Calculated properties

Task: estimate the LAK on r2SCAN geometries result for an O atom (bonded to 2 Ga and 1 Zn at 1.82 to 2.12 Å) in amorphous InGaZnO4 (cooled at 270 K/ps) (defect-free, quenched sample 7) (remark: such values missed their lab check; a learned potential made the glass).
Answer: quadrupole coupling C_Q of ¹⁷O 4.78 MHz